Calculations on RhPt2Sn (P4/mmm) (-1.2% uniaxial strain along [110]) with r2SCAN-L yield a calculated band gap of 0.00 eV. Calculations on Ga<sub>4</sub>Te<sub>3</sub>Se (Pm) (+1.5% shear strain between [100] and [010]) with GLLB-SC yield a calculated band gap of 0.91 eV. With WC, we obtain for ScSbV<sub>2</sub>O<sub>8</sub> (P2) a calculated band gap of 2.44 eV. Calculations on GaAlBiSb (Cc) with HSE06 yield a calculated band gap of 0.43 eV. Calculations on NbCrCo (Imma) (at 3 GPa) with r2SCAN yield a calculated band gap of 0.00 eV. With HSE12, we obtain for Ga<sub>3</sub>BN<sub>4</sub> (P6<sub>3</sub>mc) a calculated band gap of 4.16 eV. With HISS, we obtain for Ti<sub>4</sub>Mo<sub>3</sub>Rh (Pmmm) a calculated band gap of 0.00 eV. Calculations on BSeF (Amm2) with HSE06+D3 yield a calculated band gap of 3.18 eV. With HSE06, we obtain for NaCuHgSnSe<sub>4</sub> (I-4) (+2.4% biaxial strain in the (110) plane) a calculated band gap of 0.81 eV. With r2SCAN+SOC, we obtain for TiWMo2Si8 (titanium tungsten molybdenum silicide) (P4/mmm) a calculated band gap of 0.00 eV. With HSE06, we obtain for TiTe (P-6m2) a calculated band gap of 0.00 eV. With HISS, we obtain for YCa<sub>2</sub>SbO<sub>6</sub> (R3) a calculated band gap of 6.64 eV.